First-principles data

Calculations on the (100) surface of Ga4NPAs2 [I-42m] (13.3 Å film) with r2SCAN+D3(BJ) yield an EA of 4.4 eV.
With HSE, we obtain for a (11$\bar{2}$0)-oriented HgBiAs surface [P3m1] (t$_{film}$ = 10.2 Å) (remark: doubtful: this k-mesh is coarse for a metal) an EA of 3.7 eV.
Calculations on a (001)-oriented ScSbO$_4$ surface [P2$_1$/c] (t$_{film}$ = 13.2 Å) with SCAN+rVV10 yield an EA of 4.5 eV.
With HSE, we obtain for the (111) surface of Cs2PoAt6 [Fm-3m] (13.8 Å film) an EA of 4.1 eV.
Calculations on a (110)-oriented BaSn$_2$Te$_3$ surface [Pmc2$_1$] (t$_{film}$ = 4.1 Å) with GGA-PBEsol yield an EA of 3.5 eV.
With SOGGA, we obtain for a (110)-oriented CdHg$_2$Se$_2$Te surface [Cmc2$_1$] (t$_{film}$ = 6.6 Å) an EA of 4.1 eV.
With MS1, we obtain for a (100)-oriented ordered Ga$_{0.5}$Al$_{0.5}$Sb surface [Pmn2$_1$] (t$_{film}$ = 8.7 Å) an EA of 3.8 eV.
Calculations on a (100)-oriented Rb$_2$AgAuH$_6$ surface [I4/mmm] (t$_{film}$ = 5.8 Å) with r²SCAN yield an EA of 1.6 eV.
Calculations on a (010)-oriented Zn$_3$Se$_2$Te surface [Cc] (t$_{film}$ = 12.3 Å) with r²SCAN yield an EA of 3.6 eV.
With PBEsol+D3(BJ), we obtain for a (100)-oriented ordered Ga$_{0.2}$Al$_{0.8}$N surface [I$\bar{4}$] (t$_{film}$ = 13.9 Å) an EA of 4.9 eV.
With LDA, we obtain for a (11$\bar{2}$0)-oriented KBiSTe surface [R3m] (t$_{film}$ = 8.6 Å) an EA of 2.9 eV.
Calculations on a (010)-oriented Sr$_2$CeIrO$_6$ surface [P2$_1$/c] (t$_{film}$ = 5.8 Å) with HSE yield an EA of 3.1 eV.